First-principles data

the first transition state in the aqueous cleavage of the Ge-Ge bond of Ge(GeH3)(OH)2-GeH3 (a cluster model of germanium) by water (helped by H3PO4), 3 further explicit waters, etchant at 1 mol/L, direct path with no adduct; at this point: Ge-O forms, Ge-Ge breaks and H transfer by ωB97M-V/SMD//B3LYP-D4 → Wiberg bond index of the Ge–Ge bond to the leaving group 0.16, IAO net charge q(Ge) of the central atom 1.27 e, partial charge on the leaving germanium from intrinsic atomic orbital analysis -0.38 e, WBI(Ge–O, forming) 0.69
silicon, substitutional Nb atom, charge 0, spin 1/2, about D2d symmetry, nucleus: Nb with 4 Si at 2.51 to 2.52 Å, part of the defect and with the most spin by r²SCAN on HSE06 geometries (remark: transition-metal guests' couplings missed their lab check; much of the isotropic part may be the PAW potential's error; the PAW potential put a test molecule's isotropic part far off; the orbital term is left out, and may be large; in a test radical the isotropic part was over 25% off the all-electron value) → ⁹³Nb isotropic hyperfine coupling constant -0.58 MHz
amorphous In-Ga-Zn oxide (In:Ga:Zn = 1:3:6), 7 In atoms, defect-free, quenched sample 4 by r²SCAN with semicore states (remark: such values missed their lab check, which had only other elements; a learned potential made the glass) → avg. ¹¹⁵In QCC magnitude (C_Q, all sites) 286 MHz, mean absolute ¹¹⁵In C_Q of the 3 InO5 sites 284 MHz, mean absolute ¹¹⁵In C_Q of the 4 InO6 sites 287 MHz
the aqueous equilibrium [RuO3(OH)(H2O)] ⇌ [RuO4]⁻ + H2O + H⁺ by PBE0-D3(BJ)/SMD//B3LYP-D4 with no outer waters and a literature proton hydration energy (remark: the same calculation in ωB97M-V/SMD missed its lab check; the method's mean absolute error on like measurements is 4.1 log units) → acidity constant pK_a at 25 °C -4.2
atomic O adsorbed on amorphous Si3N4 with 4.3 F and 4.3 NH per nm², coverage 0.86 per nm² by rev-vdW-DF2//r²SCAN+rVV10 (remark: not checked against measurements; one small patch, and a learned potential made the glass; the surface is metastable, as it has a lower form; a bond of the surface opens) → E_slab+ads − E_slab − E_ads,free -5.69 eV, adsorption energy with respect to 1/2 O2(g) -2.61 eV
surface reaction AlH3Cl(ads) + CoCl(ads) → AlH2Cl(ads) + CoHCl(ads) on Al/Co-terminated CoAl(110) by optB88-vdW//rev-vdW-DF2 (remark: this method puts whole depositions too far uphill; the program warned about an electronic state) → energy of reaction with all species adsorbed separately -0.42 eV
dissociative electron attachment to gas-phase AlH2Br yielding AlH2⁻ + Br by PBE0-D3(BJ)//ωB97X-D3(BJ) (remark: not checked against measurements) → thermodynamic threshold energy at 0 K 3.34 eV
gas-phase reaction CoCl(CO)4 → Co(CO)4 + Cl by PBE0-D3(BJ) (remark: a ground state's spin is unsure) → reaction enthalpy for bond cleavage at 298 K 236.6 kJ mol⁻¹, ΔS_rxn at 298 K and 1 bar 141 J/(mol K)
pair of neutral Cr and Hf atoms in vacuum, b = 0 trajectory on the lowest electronic state found, as a function of relative translational energy by scalar-relativistic Hartree-Fock (remark: not checked against measurements; lacks spin-orbit coupling, which matters here) → apsis of the collision at 10 eV 1.618 Å, apsis of the collision at 30 eV 1.329 Å, apsis of the collision at 100 eV 1.054 Å
amorphous In-Ga-Zn-O (In:Ga:Zn = 1:4:1), O atom (of a hydroxyl; neighbours Ga at 1.92 Å (which has 5 O), Ga at 2.02 Å (4 O); H at 0.969 Å; 0.97 Å from the defect) at interstitial H (charge -1; as a hydroxyl; nearest metals Ga at 2.4 Å, Ga at 2.5 Å, Ga at 2.9 Å, In at 3.1 Å and Ga at 3.3 Å) by HSE06 ΔSCF on r²SCAN geometries (remark: a learned potential made the glass; metals trap two of the electrons, and in HSE06 such forms are almost never as stable as charge +1; without the cell's charged background, about 0.2 eV higher per unit of positive charge) → oxygen 1s core-level binding energy minus its mean value in the film without defects 0.49 eV
gas-phase dissociative electron attachment e⁻ + GeCl(OEt) → Ge(OEt)⁻ + Cl by PBE0-D3(BJ)//ωB97X-D3(BJ) (remark: not checked against measurements) → thermodynamic threshold energy at 0 K 3.55 eV
Mn-decorated (10-11)[1-210] symmetric tilt grain boundary in hcp Ru, substituted for Ru, areal solute concentration 1.52 atoms/nm² by r²SCAN + Landauer transport (remark: this method missed its lab check on pure metals' clean boundaries; the functionals differ widely on the added resistance; what a magnetic solute adds depends strongly on the functional; the functionals differ on the solute's moment; may not be converged) → spin-up areal resistance 0.691 fΩ m², spin-resolved specific resistance (spin down) 0.787 fΩ m²